r2SCAN predicts that NiPd3PtSi5 (P4mm) has a theoretical VBM–CBM gap of 0.00 eV. GW (G₀W₀@PBE) predicts that Nowotny–Juza AsLiMg (uniaxially strained by +1.5% along [001]) has a theoretical VBM–CBM gap of 1.99 eV. WC predicts that AlBi2FeO6 (R3) (uniaxially strained by -1.5% along [0001]) (remark: not the ground state) has a theoretical VBM–CBM gap of 0.82 eV. HSE03 predicts that HfO6Pb2Ti (Fm-3m) (uniaxially strained by +2.4% along [110]) has a theoretical VBM–CBM gap of 3.23 eV. GFN1-xTB (tight binding) predicts that ordered Si0.5Ge0.5 (P3m1) has a theoretical VBM–CBM gap of 0.31 eV. When Si0.5Ge0.5 (alloy, amorphous) is measured, the optical gap is 1.45 eV (film, hydrogenated a-Si,Ge:H, about 50 at.% Ge, glow discharge, Tauc plot). GW (G₀W₀@PBE) gives As2CdO6 (P-31m) a theoretical VBM–CBM gap of 3.63 eV. PBE0@PBE predicts that O5SbTa (Amm2) has a theoretical VBM–CBM gap of 3.40 eV. WC predicts that AlO3Sc (I4/mcm) has a theoretical VBM–CBM gap of 2.70 eV. HSE06@PBE predicts that S (P3_221) has a theoretical VBM–CBM gap of 2.92 eV. In the lab, S (Fddd) shows a band gap of 2.5 eV. PBE gives CGe2 (P3m1) a theoretical VBM–CBM gap of 0.00 eV. PBEsol predicts that Al2InN5Sc2 (Immm) (uniaxially strained by +1.5% along [100]) has a theoretical VBM–CBM gap of 1.34 eV. PBEsol predicts that Ag2CoCu (Pmm2) (ε_biax = +3% in the (001) plane) has a theoretical VBM–CBM gap of 0.00 eV. r2SCAN gives ordered Sn0.25Ge0.75Te (C2/m) (uniaxially strained by -2.4% along [100]) a theoretical VBM–CBM gap of 0.00 eV. PBE gives Cu2Se2Tl (I4/mmm) (ε_biax = -1.2% in the (100) plane) a theoretical VBM–CBM gap of 0.00 eV. r2SCAN predicts that CaKNbO6W (F-43m) (under 5 GPa) has a theoretical VBM–CBM gap of 0.00 eV. WC predicts that Ge3S4Se2 (P-1) has a theoretical VBM–CBM gap of 0.30 eV. LDA gives TiWTaC3 (P3m1) (-1.5% biaxial strain in the (0001) plane) a theoretical VBM–CBM gap of 0.00 eV. RPBE gives HfO2 (P42/nmc) (-0.5% uniaxial strain along [001]) a theoretical VBM–CBM gap of 4.84 eV. As measured, unstrained HfO2 (phase not stated) has a band gap of 5.9 eV. HSE06@PBE gives MoS3SeW (P3m1) (ε_biax = -2% in the (0001) plane) a theoretical VBM–CBM gap of 1.30 eV. PBE predicts that Co2Fe4NiPt (Amm2) (-3.6% [100] uniaxial strain, lateral dimensions fixed) has a theoretical VBM–CBM gap of 0.00 eV. PBE gives HfMoN2 (Pmm2) a theoretical VBM–CBM gap of 0.00 eV. SCAN predicts that Au3Mg (Pm-3m) has a theoretical VBM–CBM gap of 0.00 eV. rVV10 predicts that Mn3AgN (P-4m2) has a theoretical VBM–CBM gap of 0.00 eV. PBEsol predicts that Ba2InNbO6 (P4/mmm) (+3% (001) biaxial strain, out-of-plane dimension fixed) has a theoretical VBM–CBM gap of 0.40 eV.